DFT results

* O_i at the fcc Ir asymmetric Σ75 (3 4̄ 0)/(2 1̄1 10) GB (52.2° misorientation), number 94 of 132 candidate sites, most stable first, ranked by a machine-learned force field, solute areal density 0.9 nm⁻²: GGA-PBEsol (remark: not checked against measurements; the solute changed the boundary's structure) segregation energy from its most stable site in bulk Ir (negative if bound) -0.93 eV